At the DFT (PBEsol) level, the Co monomer on Ta(110) with a quarter of the first-layer atoms replaced by Ru (remark: not checked against measurements; the added element's arrangement is assumed) shows a hopping diffusion barrier in the easiest direction of 0.726 eV. At the rev-vdW-DF2 level, AlBrCl2 at Al-terminated ZrAl3(110) (D0₂₃ phase) shows a shortest bond from adsorbate Al to surface Zr of 2.85 Å, a shortest bond from adsorbate Al to surface Al of 2.91 Å, a shortest bond from adsorbate Cl to surface Al of 2.36 Å, a Al-Br bond length within the adsorbate of 2.34 Å and a longest Al-Cl bond length within the adsorbate of 2.38 Å. At the hybrid DFT (HSE06) level, a Si-for-Hf substitution adjacent to an Al-for-Hf substitution in polar orthorhombic hafnia in #29 (charge 0, spin 1/2, about C1 symmetry, nucleus: O with 1 Si at 1.67 Å and 2 Hf at 2.22 to 2.33 Å, 2.67 Å from the atom with the most spin) (remark: a lower, rearranged state exists; the electron may be partly the host's own) shows an isotropic ¹⁷O hyperfine coupling a of -2.33 MHz, an axial ¹⁷O hyperfine coupling b (A∥ = a + 2b) of -3.40 MHz, a net spin on the atom (in its Voronoi cell) of 0.016 electrons and a net p spin on the atom (in its PAW sphere) of 0.015 electrons. At the HSE06 on r2SCAN+rVV10 geometries level, Zn0.67Mg0.33O:Ti with compensating cation vacancies, layered hexagonal with the layers fixed flat, cation-site fractions 4.17% Ti and 4.17% vacant (zero stress, one Zn28Mg16Ti2O48 special quasirandom structure (SQS)) (remark: not checked against measurements) shows an energy relative to the wurtzite phase of 19.2 meV per formula unit. According to DFT (PBEsol), the band of the antisymmetric Si-O stretch of O bonded to two Si (one mode per cell) at the reacting site after the step O-SiMe3* + SiH2Cl2 → O-SiH2Cl* + SiMe3Cl (earlier: SiMe3(NMe2) binds at O-H and loses NMe2 as HNMe2) on α-cristobalite SiO2(101) with 4.9 single silanols per nm² (1.6 nm² cell) (remark: the product may have lower forms) has a mean length of the stretching bonds of 1.621 Å. At the PBEsol ΔSCF on r2SCAN+rVV10 geometries level, a C atom (bonded to H and 2 C; C-C 1.38 to 1.48 Å) of intact adsorbed Pt(MeCp)Me3 on bare Ge(100), with buckled dimers (p(2×2)) (coverage 0.78 per nm²) (remark: not checked against measurements; partly dissociated, with a bond stretched by over 18%; at best metastable, as a reacted form is lower; less sure, as electrons probably drifted into a level that the hole pulls down) shows a core-level C 1s binding-energy shift (relative to C bonded to H, 2 C and Pt in gaseous Pt(MeCp)Me3, 1.41, 1.43 and 2.33 Å from its heavy neighbours) of -1.12 eV. According to RPBE//rev-vdW-DF2, the reaction WOCl4* + Si* → WOCl3* + SiCl* on Si-terminated tetragonal WSi2(112) precovered with 12.1 O per nm² (1.24 nm² cell) (remark: the surface itself rearranges; the layer rearranges into a higher form than its reference, and a lower one may exist; an adsorbed state may be short-lived; the barrier may be far too high, as the path may not begin at the reactant's lowest pose; may include a further rebuilding of the surface; a lower path may have been missed) has a reverse activation barrier from the separately adsorbed products of 3.99 eV. According to optB88-vdW on rev-vdW-DF2 geometries, an ordered monolayer of the carboxylic acid C13H26O2 (R-COOH → RCOO* + ½ H2, R = dodecyl) on pristine (111) facet of Ni (3.85 molecules/nm², 1 per cell) (remark: not checked against measurements) has a reaction energy per molecule (from the uncoated surface and the gas, negative if favourable) of -2.31 eV. According to r2SCAN+rVV10, wurtzite AlN with Ca on 8.33% of the cation sites and Hf on 8.33% of the cation sites ((0001) film at -1% biaxial strain, one quasi-random Al40Ca4Hf4N48 cell) has a mean bond length of Hf of 2.043 Å. According to DFT (r2SCAN), diffusion of the pair of substitutional Ta and a vacancy on Ti sites along the (011) twin boundary in C54 TiSi2 (with a the shortest axis and c the longest) (remark: not checked against measurements) has a segregation energy from the same defect in bulk TiSi2 (negative if bound) of -0.39 eV. At the HSE06-D3(BJ)//r2SCAN+rVV10 level, the reaction NH3(g) + CH3* → NH2* + CH4(g) (exchange with a surface group; the molecule's H atom bonds to the surface group's C atom, and the rest of the molecule stays on the surface) at a surface In atom on otherwise clean (11-20)-oriented InN surface (H on an adjacent N, 1.40 nm² surface cell) (remark: not checked against measurements) shows an adsorption energy before reaction (negative if bound) of -1.56 eV, a reaction energy (from the separated reactants to the separated products) of 0.07 eV, a reaction energy (from the separated reactants to the adsorbed products, before desorption) of -0.16 eV and a desorption energy of the gaseous product of 0.23 eV. According to r2SCAN molecular dynamics, the recoil ejection of Cl from the surface of Si0.5Ge0.5(100)-(2×1), with one H on each dimer atom, then modified (added HCl: 2.4 per nm²) (kick along the outward normal to the Cl atom, which has 1 Cl-Si bond to the surface and is outermost, 1.22 nm² cell at 0 K, one trajectory after a recoil of 4.203 eV, the departing fragment being the kicked atoms with any ligands that hung on them, less any that have broken away) has a greatest force pulling the departing fragment back of 2.57 eV/Å and a rise of the departing fragment at the greatest force of 1.62 Å. At the harmonic transition-state theory on RPBE//rev-vdW-DF2 level, the reaction Rh(cod)(Cp)* → Rh(cyclo[CCHCHCHCH])(cod)* + H* on Rh(211) precovered with 7.9 NH per nm² (1.78 nm² cell, cod: 1,5-cyclooctadiene) (remark: may be too fast, as any rise to the separated fragments isn't counted; the reactant is unbound in this method, so this means little) shows a log10 of the forward rate constant in s⁻¹ (200 °C) of 1.9, a log10 of the forward rate constant in s⁻¹ (300 °C) of 3.8 and a log10 of the forward rate constant in s⁻¹ (400 °C) of 5.1. At the HSE06 on r2SCAN geometries level, an O atom (bonded to 1 In, 2 Ga and 1 Zn; 3.58 Å from the defect) at an O vacancy (charge +2; the missing O was bonded to 2 In and 1 Ga; nearest metals In at 2.3 Å, Ga at 2.7 Å, In at 2.8 Å, Ga at 3.1 Å and Ga at 3.3 Å) in a-In–Ga–Zn–O with cation ratio In:Ga:Zn = 1:4:1 (remark: such values missed their lab check; a learned potential made the glass) shows a quadrupole coupling C_Q of ¹⁷O of -4.58 MHz. According to DFT (r2SCAN), a Ga atom (bonded to 5 O; 3.46 Å from the defect) at interstitial H (charge -1; as H on metal; nearest metals Ga at 1.5 Å, Ga at 2.7 Å, Ga at 2.8 Å, Ga at 2.9 Å and Ga at 3.1 Å) in non-crystalline In-Ga oxide of metal composition In:Ga = 1:5 (remark: not checked against measurements; a learned potential made the glass; usually not the lowest form at this charge; without the cell's charged background, about 0.2 eV higher per unit of positive charge; with the core hole its sign may differ) has an initial-state Ga 1s binding-energy shift (relative to its element's mean in the defect-free film) of 0.05 eV and an initial-state Ga 1s binding-energy shift (relative to the same atom without the defect) of 0.01 eV. According to HISS, C_O + F near the interface of amorphous SiO2 on amorphous InGaZnO4 (depth in a-InGaZnO4 = 4.0 Å, relative to interface 1) (remark: one site in one model; includes a wider rearrangement of the stack; an unsure charge correction; not checked against measurements) has a passivation reaction energy (negative if exothermic) exchanging atoms with F2 molecules (Fermi level at mid-gap of amorphous InGaZnO4) of -2.48 eV and a passivation reaction energy (negative if exothermic) from HF, releasing 1/2 H2 (Fermi level at mid-gap of amorphous InGaZnO4) of 0.56 eV. According to DFT (PBEsol), the band of the symmetric N-H stretch of NH2 bonded to Si (2 modes per cell) at the reacting site before the step N-H* + SiMe3(NMe2) → N-SiMe3* + HNMe2 on a-Si3N4 surface (4.3 NH2 nm⁻², 4.3 NH nm⁻²) (supercell cross-section 1.2 nm²) (remark: such values missed their lab check in r2SCAN+rVV10; one small patch, and a learned potential made the glass) has a harmonic wavenumber (intensity-weighted mean) of 3397 cm-1. According to DD-PBE0 on HSE06 geometries, a Mg-for-In substitution adjacent to an Al-for-In substitution in bixbyite indium(III) oxide in #206 (charge 0, spin 1/2, on the In site with 6 O at a mean 2.18 Å and the In site with 6 O at a mean 2.19 Å, about C1 symmetry, nucleus: In with 6 O at 2.12 to 2.26 Å, 2.26 Å from the atom with the most spin) (remark: a lower, rearranged state exists) has a quadrupole coupling eQVzz/h of ¹¹⁵In of -170 MHz and a net spin on the atom (in its Voronoi cell) of -0.007 electrons. At the DFT (r2SCAN) level, diffusion of the pair of substitutional Mo and a vacancy on Al sites along the Σ5 (310)[001] symmetric tilt grain boundary in CsCl-type IrAl (remark: not checked against measurements) shows a migration barrier (along [1-30]) of 5.22 eV. At the RPBE//rev-vdW-DF2 level, the reaction Pt(CH3)2(cod)* + H* → Pt(CH3)(cod)* + CH4* on Pt(111) (cod: 1,5-cyclooctadiene) (remark: this method puts whole depositions too far uphill) shows a reaction energy (each species adsorbed separately) of -1.01 eV. According to r2SCAN ΔSCF on r2SCAN+rVV10 geometries, an N atom (in C4H13N2OZr; bonded to 2 C and Zr; accepting an H bond from O; one of 2 alike) of the adsorbed product of the step O-Zr(NMe2)3* + H2O → O-Zr(NMe2)2(OH)* + HNMe2 (earlier: Zr(NMe2)4 binds at O-H and loses NMe2 as HNMe2) on hydroxyl-terminated hexagonal La2O3(0001) with a surface OH density of 10.0 nm⁻² (adsorption density 0.83 nm⁻²) (remark: its lab check passed, but had no case like this; one of several forms of this termination; the surface is metastable, as it has a lower form; the product may have lower forms; a little less sure, as it converged slowly) has a core-level N 1s binding energy (from the vacuum level of the adsorbate-free surface, calibrated to one measured line) of 400.88 eV. At the B3LYP-D4/C-PCM with no outer waters level, aqueous [Ce(H2P2O7)(H2O)7]⁺ (capped square antiprismatic, doublet, ligand bound by 2 phosphoryl O, protonated at phosphoryl O ×2; ligand, in any protonation state: pyrophosphate) shows a shortest bond length from Ce to the ligand's phosphoryl O of 2.473 Å, a longest bond length from Ce to the ligand's phosphoryl O of 2.520 Å, a shortest bond length from Ce to water of 2.612 Å and a longest bond length from Ce to water of 2.664 Å. According to r2SCAN-D4//ωB97X-D3(BJ), the gas-phase reaction of Sn(CH3)4 with CH3C(O)OH to form Sn(CH3C(O)O)(CH3)3 by proton transfer and CH4 elimination has a reaction enthalpy at 298 K of -99.0 kJ/mol. At the r2SCAN+rVV10 level, an O dangling bond (backed by two Hf) near the interface of amorphous HfO2 on monolayer WS2 (depth in a-HfO2 = 1.2 Å, relative to interface 2) (remark: one site in one model; shallow levels aren't counted) shows a stable charge across the gap of monolayer WS2 of -1 e. At the r2SCAN with semicore states level, a Zn atom (bonded to 4 O at 1.90 to 2.11 Å) in non-crystalline In-Zn oxide of metal composition In:Zn = 1:2 (undefected host, quenched structure no. 7) (remark: such values missed their lab check; a learned potential made the glass) shows a quadrupole coupling C_Q of ⁶⁷Zn of 28.0 MHz. According to PBEsol on rescaled r2SCAN geometries, a He interstitial in trimolybdenum silicide (Mo3Si) in #223 (lowest-energy site, relative to He gas) (remark: not checked against measurements) has a solution energy (without zero-point energy) of 5.38 eV and a solution energy (with zero-point energy from r2SCAN) of 5.48 eV. At the B3LYP-D4/C-PCM level, the second intermediate in the aqueous cleavage of the Hf-O bond of Hf(OH)3-OTi(OH)3 (a cluster model of doped or mixed HfO2) by HCl (3 further explicit waters, etchant at 1 mol/L, its parts already together, a path on which the metal first binds the new group; at this point: with the bond whole and a new group other than water on the metal) shows an angle between the new bond and the bond to the leaving group of 80 degrees. At the DFT (PBEsol) level, a single Mn adatom at an A step (with a square microfacet) of Pd(111) (remark: the same calculation in r2SCAN+rVV10 missed its lab check on metal adatoms) shows an adsorption energy at the step's foot, from the free atom (negative if bound) of -4.908 eV. At the r2SCAN ΔSCF on HSE06 geometries level, an O atom (bonded to 3 Hf at 2.00 to 2.14 Å; 2.7 Å from the defect's centre; 5.0 Å into the amorphous HfO2 from the interface) at interstitial H (charge +1; 5.7 Å into the amorphous HfO2 from the interface) in a stack of amorphous HfO2/amorphous InGa3Zn2O8 heterostructure (remark: atoms' shifts narrowly missed their lab check; one small model of the interface; includes a wider rearrangement of the stack) shows a core-level O 1s binding-energy shift (relative to the mean line inside the amorphous HfO2 without the defect) of 0.20 eV. At the DFT (r2SCAN) level, an O atom (bonded to 3 In and 1 Ga; 3.79 Å from the defect) at interstitial H (charge -1; as a hydroxyl; nearest metals Ga at 2.3 Å, Ga at 2.4 Å, In at 2.8 Å, In at 3.0 Å and In at 3.1 Å) in non-crystalline In-Ga oxide of metal composition In:Ga = 3:1 (remark: such values missed their lab check; a learned potential made the glass; it may ionize in a larger cell; metals trap two of the electrons, and in HSE06 such forms are almost never as stable as charge +1) shows a quadrupole coupling C_Q of ¹⁷O of -3.22 MHz and a field-gradient asymmetry η of 0.78. According to LAK on r2SCAN geometries, an O atom (bonded to 1 In and 3 Zn; 3.49 Å from the defect) at interstitial H (charge +1; as a hydroxyl; nearest metals Zn at 2.3 Å, Zn at 2.4 Å, Ga at 2.8 Å, Zn at 3.1 Å and Ga at 3.2 Å) in a-In–Ga–Zn–O with cation ratio In:Ga:Zn = 1:1:2 (remark: such values missed their lab check; a learned potential made the glass) has a quadrupole coupling C_Q of ¹⁷O of 2.04 MHz. At the rev-vdW-DF2 level, an ordered monolayer of the carboxylic acid C7HF5O2 (R-COOH → RCOO* + H*, R = pentafluorophenyl, H* on a surface anion) on pristine (10-10) face of AlN (4.32 molecules/nm², 2 per cell) (remark: this kind of calculation missed its lab check; such changes were mostly too negative) shows a change in work function on coating (the step in the vacuum level, with no band bending) of 0.37 eV.